First-principles data

Q: What does r2SCAN+U give for CeAc2NiO6 [C2/m]?
A: The spacing between the uppermost valence band and the next one of like spin is 0.23 eV.

Q: What does r2SCAN give for Ca2Au3Al4Ge2 [Cmmm]?
A: The Ca 3d contribution to N(EF) in states per eV per Ca atom is 0.30, the Au 5d contribution to N(EF) in states per eV per Au atom is 0.062, the Al 3p contribution to N(EF) in states per eV per Al atom is 0.31, the Ge 4s contribution to N(EF) in states per eV per Ge atom is 0.043 and the Ge 4p contribution to N(EF) in states per eV per Ge atom is 0.29.

Task: estimate the r2SCAN result for LiBS2O8 [Pc].
Answer: elastic stiffness C44 20.5 GPa, elastic stiffness C55 17.1 GPa, elastic stiffness C66 16.7 GPa, elastic stiffness C15 1.1 GPa, elastic stiffness C25 -2.4 GPa and elastic stiffness C35 -7.3 GPa

Task: estimate the r2SCAN+U result for CmTiO3 [Pnma].
Answer: μCm 6.34 μB and Ti magnetic moment -0.65 μB

Task: estimate the r2SCAN+U result for RbPaVO4 [Imma].
Answer: absolute value of the nuclear quadrupole coupling constant of vanadium 2.60 MHz and highest NQR transition frequency for V 0.511 MHz

Q: What does r2SCAN give for La2MgGe2 [P4/mbm]?
A: The lanthanum 5d occupation number per atom is 2.3, the occupied La 5d band center relative to the Fermi level is -1.87 eV, the lanthanum 4f occupation number per atom is 0.1, the occupied La 4f band center relative to the Fermi level is -1.39 eV, the germanium 4s occupation number per atom is 1.4 and the occupied Ge 4s band center relative to the Fermi level is -8.18 eV.

Task: estimate the r2SCAN result for Ti3FeRh2 [Cmmm].
Answer: titanium 3d occupation number per atom 2.8, occupied Ti 3d band center relative to the Fermi level -2.58 eV, iron 3d occupation number per atom 6.9, occupied Fe 3d band center relative to the Fermi level -2.18 eV, rhodium 4d occupation number per atom 8.3 and occupied Rh 4d band center relative to the Fermi level -3.70 eV

Task: estimate the r2SCAN result for SrMgCu10 [Pmmm].
Answer: incompressibility 105 GPa

Task: estimate the r2SCAN result for Ti6Ir7Al16 [Fm-3m].
Answer: volume 15.2 Å³/atom

Q: What does r2SCAN give for CaScPd6 [P4/mmm]?
A: The C_abs/V of a small sphere in water (400–700 nm) is 13 μm²/μm³ and the C_abs/V of a small sphere in water (700–1350 nm) is 6.1 μm²/μm³.

Q: What does r2SCAN+U+rVV10 give for SrPb2CrCl8 [P2/m]?
A: The volume is 29.1 Å³/atom.

Task: estimate the r2SCAN result for CeTm3S6 [P2_1/m].
Answer: me*[010] 0.45 m_0, me* at 13° from the ab-plane normal 0.89 m_0 and electron effective mass me* at 13° from a 1.5 m_0

Q: What does r2SCAN give for La2NiIr4As3 [P-4m2]?
A: The elastic stiffness C11 is 251 GPa, the elastic stiffness C12 is 125 GPa, the elastic stiffness C13 is 130 GPa, the elastic stiffness C33 is 278 GPa, the elastic stiffness C44 is 78.3 GPa and the elastic stiffness C66 is 70.9 GPa.

Q: What does r2SCAN+U+rVV10 give for MoCl5 [P-1]?
A: The zz component of the Mo electric-field-gradient tensor in its principal axis system is 4.15 ×10²¹ V/m², the ηQ(Mo) is 0.39, the absolute value of the nuclear quadrupole coupling constant of molybdenum is 2.21 MHz and the highest NQR transition frequency for Mo is 0.644 MHz.

Task: estimate the r2SCAN+rVV10 shifted to the HSE06 gap result for C15H12N4 [P-1].
Answer: direct absorption onset at α = 1 μm⁻¹ 4.62 eV, theoretical excess of the optical onset over the energy gap 0.13 eV, direct absorption onset at α = 10 μm⁻¹ 4.86 eV, direct contribution to the absorption coefficient at 589 nm 0.00 per μm and photovoltaic efficiency limit of a 0.5 μm film from direct optical transitions 0.0 %

Q: What does r2SCAN give for Hf4InGaC2 [P-6m2]?
A: The density of states at the Fermi energy is 0.24 per eV per atom.